First-principles data

| Crystal | Space group | System | Functional | Remark | Result |
|---|---|---|---|---|---|
| unsupported (100) nanosheet comprising 8 cationic layers of t-Hf0.5Zr0.5O2 (P42/nmc) | - | 3.6 × 3.6 × 5.2 Å cell setting, Hf/Zr ordered in alternate layers, 1 excess O bound as peroxide per 37 Å² of each surface | LDA on r2SCAN+rVV10 geometries | not checked against measurements; it may have no barrier to the lower form; only metastable | surface energy γ (mean of both faces, relative to the crystal and free O2 at 0 K) 1.6 J/m2; total energy referenced to the bulk monoclinic (P21/c) crystal and isolated O2 molecules at T = 0 K 547.2 meV per cation; unsigned vacuum potential jump ΔV_vac between opposite faces 0.03 eV |
| Ni | Fm-3m, No. 225 | (7 -1 1) surface, unreconstructed (100) vicinal | GGA-PBEsol | not checked against measurements | surface energy γ 2.7 J/m2 |
| a free-standing (001) film of 8 cation layers cut from α-PbO2-type (Pbcn) GeO2 | - | indexed on a 4.3 × 5.3 × 4.8 Å cell, bare | r2SCAN on r2SCAN+rVV10 geometries | not checked against measurements | surface energy γ (mean of both faces) 1.4 J/m2; energy relative to bulk rutile (P42/mnm) 363.1 meV per cation |
| unsupported 6-cation-layer (100) slab cleaved from ferroelectric o-ZrO2 (Pca21) | - | c as the polar axis, unpassivated | LDA on r2SCAN+rVV10 geometries | not checked against measurements; it may have no barrier to the lower form; only metastable | surface energy γ (mean of both faces) 1.7 J/m2; ΔE vs. bulk monoclinic (P21/c) 505.2 meV per cation; unsigned vacuum potential jump ΔV_vac between opposite faces 0.00 eV |